## SnBiSbTe4, sheet, +2% uniaxial strain in its plane, at right angles to a shortest lattice vector
PBE results
ionization energy: 5.10 eV

## Zr2S2SeTe, sheet, +3% biaxial strain in its plane
r²SCAN+SOC results
remark: doubtful
ionization energy: 5.50 eV

## SnGeS4, atomically thin sheet, in-plane uniaxial ε = -2%, ⊥ shortest lattice translation
HSEsol results
ionization energy: 7.15 eV

## Hf2TiS6, sheet, -0.75% biaxial strain in its plane
PBEsol results
ionization energy: 6.03 eV

## tin monosulfide (SnS), atomically thin sheet
r2SCAN results
remark: doubtful: it relaxed to a cell whose proportions differ from the given one's by over 8%
ionization energy: 5.02 eV

## germanium monosulfide (GeS), atomically thin sheet
PBEsol results
ionization energy: 4.58 eV

## MnP2GeS6, atomically thin sheet
PBEsol results
ionization energy: 5.35 eV

## SbInSe2Te, atomically thin sheet
HSE06 results
remark: doubtful
ionization energy: 5.37 eV

## Ge2SiP3, atomically thin sheet, biaxial strain ε∥ = +1.5%
PBE+D3(BJ) results
ionization energy: 5.68 eV

## GaIn3S4, atomically thin sheet, biaxial strain ε∥ = -1%
PBE results
remark: doubtful
ionization energy: 6.46 eV

## antimony telluride (Sb2Te3), atomically thin sheet
HSE06@PBE results
ionization energy: 5.15 eV

## NiBr2, sheet, +2% uniaxial strain in its plane, at right angles to a shortest lattice vector
PBEsol results
ionization energy: 5.78 eV

## indium monotelluride (InTe), atomically thin sheet, in the unit cell of InSe
PBE+D4 results
ionization energy: 4.42 eV

## Zr4N4Cl3Br, atomically thin sheet
PBEsol results
remark: doubtful
ionization energy: 6.50 eV

## SnSSe, atomically thin sheet, biaxial strain ε∥ = +0.8%
PBE results
remark: doubtful
ionization energy: 6.69 eV

## arsenic trisulfide (As2S3), atomically thin sheet, in-plane uniaxial ε = +1%, ⊥ shortest lattice translation
PBE+D3(BJ) results
ionization energy: 5.60 eV